First-principles data

## Ca2 Mo1 O6 Ta1 (space group P21/c), double counting: following, kelvin: 600
r2SCAN+DMFT at 600 K, paramagnetic results
paramagnet's gap by DMFT: 2.2 eV
paramagnet's largest lasting local moment along one axis by DMFT: 2.73 μB
largest instantaneous local moment along one axis by DMFT: 2.90 μB

## MAX-phase Ti2GaC
PBEsol+DMFT at 600 K with a fixed double counting, paramagnetic results
paramagnet's gap by DMFT: 0.0 eV
mass enhancement by DMFT: 1.13
electronic heat capacity coefficient γ by DMFT, per formula unit: 3.5 mJ/(mol K²)
largest instantaneous local moment along one axis by DMFT: 1.55 μB
paramagnet's largest lasting local moment along one axis by DMFT: 0.08 μB

## Co3 W1 (space group P-6m2)
PBEsol+DMFT at 600 K with a fixed double counting, paramagnetic results
paramagnet's gap by DMFT: 0.0 eV
mass enhancement by DMFT: 1.95
electronic heat capacity coefficient γ by DMFT, per formula unit: 37.7 mJ/(mol K²)
instantaneous local moment by DMFT: 1.631 μB
lasting local moment by DMFT: 0.80 μB

## CdMn2O4 (space group I41/amd), u: 10.0, double counting: following, bands: pbesol, kelvin: 600
PBEsol+DMFT at 600 K with U = 10 eV, paramagnetic results
paramagnet's gap by DMFT: 2.7 eV
paramagnet's largest lasting local moment along one axis by DMFT: 3.93 μB
largest instantaneous local moment along one axis by DMFT: 4.00 μB

## Hf3TiC4 (space group Pm-3m)
r2SCAN+DMFT at 600 K with a fixed double counting, paramagnetic results
paramagnet's gap by DMFT: 0.0 eV
mass enhancement by DMFT: 1.02
electronic heat capacity coefficient γ by DMFT, per formula unit: 2.2 mJ/(mol K²)
instantaneous local moment by DMFT: 1.465 μB
lasting local moment by DMFT: 0.00 μB

## Ac1 Ni1 Zn2 (space group Cmcm)
r2SCAN+DMFT at 600 K with a fixed double counting, paramagnetic results
paramagnet's gap by DMFT: 0.0 eV
mass enhancement by DMFT: 1.06
electronic heat capacity coefficient γ by DMFT, per formula unit: 4.6 mJ/(mol K²)
largest instantaneous local moment along one axis by DMFT: 0.88 μB
paramagnet's largest lasting local moment along one axis by DMFT: 0.03 μB

## C5 Hf4 Ti1 (space group R-3m), double counting: fixed, bands: pbesol, kelvin: 600
PBEsol+DMFT at 600 K with a fixed double counting, paramagnetic results
paramagnet's gap by DMFT: 0.0 eV
mass enhancement by DMFT: 1.00
electronic heat capacity coefficient γ by DMFT, per formula unit: 3.4 mJ/(mol K²)
paramagnet's largest lasting local moment along one axis by DMFT: 0.00 μB
largest instantaneous local moment along one axis by DMFT: 1.47 μB

## Ir5 Y6 (space group I4/mmm), double counting: fixed, bands: r2scan, kelvin: 600
r2SCAN+DMFT at 600 K with a fixed double counting, paramagnetic results
paramagnet's gap by DMFT: 0.0 eV
mass enhancement by DMFT: 1.09
lasting local moment by DMFT: 0.10 μB
instantaneous local moment by DMFT: 1.268 μB

## Th2Zn17-type Y2Fe17
r2SCAN+DMFT at 600 K with a fixed double counting, paramagnetic results
paramagnet's gap by DMFT: 0.0 eV
largest instantaneous local moment along one axis by DMFT: 2.35 μB
paramagnet's largest lasting local moment along one axis by DMFT: 1.67 μB

## Mo2NiB2 (space group Immm)
r2SCAN+DMFT at 600 K with a fixed double counting, paramagnetic results
paramagnet's gap by DMFT: 0.0 eV
mass enhancement by DMFT: 1.13
electronic heat capacity coefficient γ by DMFT, per formula unit: 4.4 mJ/(mol K²)
instantaneous local moment by DMFT: 1.719 μB
lasting local moment by DMFT: 0.09 μB
observed: band gap = 0 eV (metallic, no gap)

## Ni1 Sb1 Zr1 (space group Pnma)
PBEsol+DMFT at 600 K with a fixed double counting, paramagnetic results
paramagnet's gap by DMFT: 0.0 eV
mass enhancement by DMFT: 1.11
electronic heat capacity coefficient γ by DMFT, per formula unit: 4.0 mJ/(mol K²)
largest instantaneous local moment along one axis by DMFT: 0.95 μB
paramagnet's largest lasting local moment along one axis by DMFT: 0.03 μB

## Ti3O4 (space group I4/mmm)
r2SCAN+DMFT at 600 K with a fixed double counting, paramagnetic results
paramagnet's gap by DMFT: 0.0 eV
mass enhancement by DMFT: 1.33
electronic heat capacity coefficient γ by DMFT, per formula unit: 6.4 mJ/(mol K²)
instantaneous local moment by DMFT: 1.406 μB
lasting local moment by DMFT: 0.11 μB

## HfNi4As2 (space group P42/mnm)
PBEsol+DMFT at 600 K with a fixed double counting, paramagnetic results
paramagnet's gap by DMFT: 0.0 eV
mass enhancement by DMFT: 1.37
electronic heat capacity coefficient γ by DMFT, per formula unit: 20.6 mJ/(mol K²)
largest instantaneous local moment along one axis by DMFT: 0.99 μB
paramagnet's largest lasting local moment along one axis by DMFT: 0.08 μB

## Fe1 Ge1 Sc1 (space group P-62m)
r2SCAN+DMFT at 600 K with a fixed double counting, paramagnetic results
paramagnet's gap by DMFT: 0.0 eV
largest instantaneous local moment along one axis by DMFT: 2.11 μB
paramagnet's largest lasting local moment along one axis by DMFT: 1.27 μB

## C1 Mn3 Nb3 (space group I41md)
PBEsol+DMFT at 600 K with a fixed double counting, paramagnetic results
paramagnet's gap by DMFT: 0.0 eV
instantaneous local moment by DMFT: 2.839 μB
lasting local moment by DMFT: 2.10 μB

## Sc2ZrCo (space group Pnma)
r2SCAN+DMFT at 600 K with a fixed double counting, paramagnetic results
paramagnet's gap by DMFT: 0.0 eV
mass enhancement by DMFT: 1.04
electronic heat capacity coefficient γ by DMFT, per formula unit: 9.6 mJ/(mol K²)
largest instantaneous local moment along one axis by DMFT: 1.37 μB
paramagnet's largest lasting local moment along one axis by DMFT: 0.07 μB

## Ni1 Zn3 (space group I4/mmm)
r2SCAN+DMFT at 600 K with a fixed double counting, paramagnetic results
paramagnet's gap by DMFT: 0.0 eV
mass enhancement by DMFT: 1.10
electronic heat capacity coefficient γ by DMFT, per formula unit: 2.5 mJ/(mol K²)
largest instantaneous local moment along one axis by DMFT: 0.85 μB
paramagnet's largest lasting local moment along one axis by DMFT: 0.02 μB

## Ge2 Rh3 Zr1 (space group P63/mmc)
PBEsol+DMFT at 600 K with a fixed double counting, paramagnetic results
paramagnet's gap by DMFT: 0.0 eV
mass enhancement by DMFT: 1.05
electronic heat capacity coefficient γ by DMFT, per formula unit: 4.4 mJ/(mol K²)
instantaneous local moment by DMFT: 1.21 μB
lasting local moment by DMFT: 0.06 μB

## Cd1 Cu6 O8 (space group Fm-3m), double counting: following, bands: pbesol, kelvin: 600
PBEsol+DMFT at 600 K, paramagnetic results
paramagnet's gap by DMFT: 0.0 eV
mass enhancement by DMFT: 2.56
electronic heat capacity coefficient γ by DMFT, per formula unit: 42.7 mJ/(mol K²)
paramagnet's largest lasting local moment along one axis by DMFT: 0.35 μB
largest instantaneous local moment along one axis by DMFT: 0.87 μB

## Al1 C2 Cr4 Ge1 (space group P-6m2)
PBEsol+DMFT at 600 K with a fixed double counting, paramagnetic results
paramagnet's gap by DMFT: 0.0 eV
mass enhancement by DMFT: 1.58
electronic heat capacity coefficient γ by DMFT, per formula unit: 26.4 mJ/(mol K²)
largest instantaneous local moment along one axis by DMFT: 2.03 μB
paramagnet's largest lasting local moment along one axis by DMFT: 0.59 μB

## Mg2Rh5BeB2 (space group P4/mbm)
PBEsol+DMFT at 600 K with a fixed double counting, paramagnetic results
paramagnet's gap by DMFT: 0.0 eV
mass enhancement by DMFT: 1.11
electronic heat capacity coefficient γ by DMFT, per formula unit: 7.3 mJ/(mol K²)
instantaneous local moment by DMFT: 1.154 μB
lasting local moment by DMFT: 0.02 μB

## CuCrZrSe4 (space group Imma)
PBEsol+DMFT at 600 K with a fixed double counting, paramagnetic results
paramagnet's gap by DMFT: 0.0 eV
largest instantaneous local moment along one axis by DMFT: 3.52 μB
lasting local moment by DMFT: 3.31 μB

## Cu1 Ni3 O6 (space group P-1), double counting: following, bands: r2scan, kelvin: 600
r2SCAN+DMFT at 600 K, paramagnetic results
paramagnet's gap by DMFT: 0.0 eV
lasting local moment by DMFT: 0.88 μB
instantaneous local moment by DMFT: 1.317 μB

## Al1 Fe8 Ta2 Ti1 (space group P3m1), double counting: fixed, bands: pbesol, kelvin: 600
PBEsol+DMFT at 600 K with a fixed double counting, paramagnetic results
paramagnet's gap by DMFT: 0.0 eV
paramagnet's largest lasting local moment along one axis by DMFT: 1.94 μB
largest instantaneous local moment along one axis by DMFT: 2.43 μB

## Ga2 N1 Ti6 (space group P-3m1), double counting: fixed, bands: r2scan, kelvin: 600
r2SCAN+DMFT at 600 K with a fixed double counting, paramagnetic results
paramagnet's gap by DMFT: 0.0 eV
mass enhancement by DMFT: 1.26
electronic heat capacity coefficient γ by DMFT, per formula unit: 24.8 mJ/(mol K²)
lasting local moment by DMFT: 0.21 μB
instantaneous local moment by DMFT: 1.597 μB

## Sb1 Ti6 Tl1 (space group Pm-3)
r2SCAN+DMFT at 600 K with a fixed double counting, paramagnetic results
paramagnet's gap by DMFT: 0.0 eV
mass enhancement by DMFT: 1.32
electronic heat capacity coefficient γ by DMFT, per formula unit: 37.7 mJ/(mol K²)
largest instantaneous local moment along one axis by DMFT: 1.65 μB
paramagnet's largest lasting local moment along one axis by DMFT: 0.28 μB

## Co1 Cu8 (space group P-3m1), double counting: fixed, bands: pbesol, kelvin: 600
PBEsol+DMFT at 600 K with a fixed double counting, paramagnetic results
paramagnet's gap by DMFT: 0.0 eV
mass enhancement by DMFT: 2.09
electronic heat capacity coefficient γ by DMFT, per formula unit: 32.0 mJ/(mol K²)
paramagnet's largest lasting local moment along one axis by DMFT: 0.93 μB
largest instantaneous local moment along one axis by DMFT: 1.63 μB

## Fe2 Sc3 Si3 (space group Cmcm)
PBEsol+DMFT at 600 K with a fixed double counting, paramagnetic results
paramagnet's gap by DMFT: 0.0 eV
mass enhancement by DMFT: 1.29
electronic heat capacity coefficient γ by DMFT, per formula unit: 12.2 mJ/(mol K²)
largest instantaneous local moment along one axis by DMFT: 1.79 μB
paramagnet's largest lasting local moment along one axis by DMFT: 0.35 μB

## L11 NiCu (space group R-3m), j: 0.0, double counting: fixed, bands: pbesol, kelvin: 600
PBEsol+DMFT at 600 K with J = 0 eV and a fixed double counting, paramagnetic results
paramagnet's gap by DMFT: 0.0 eV
mass enhancement by DMFT: 1.88
electronic heat capacity coefficient γ by DMFT, per formula unit: 7.8 mJ/(mol K²)
paramagnet's largest lasting local moment along one axis by DMFT: 0.21 μB
largest instantaneous local moment along one axis by DMFT: 0.98 μB

## Co1 Mn2 Sn1 (space group Imm2)
PBEsol+DMFT at 600 K with a fixed double counting, paramagnetic results
paramagnet's gap by DMFT: 0.0 eV
largest instantaneous local moment along one axis by DMFT: 3.54 μB
lasting local moment by DMFT: 3.36 μB

## Ni1 Rh5 Ti2 (space group Pbam)
r2SCAN+DMFT at 600 K with a fixed double counting, paramagnetic results
paramagnet's gap by DMFT: 0.0 eV
mass enhancement by DMFT: 1.18
electronic heat capacity coefficient γ by DMFT, per formula unit: 16.2 mJ/(mol K²)
instantaneous local moment by DMFT: 1.536 μB
lasting local moment by DMFT: 0.11 μB

## Co6 Dy3 Sn5 (space group Immm)
r2SCAN+DMFT at 600 K with a fixed double counting, paramagnetic results
remark: 4f levels left out; 4f moments left out
paramagnet's gap by DMFT: 0.0 eV
instantaneous local moment by DMFT: 1.512 μB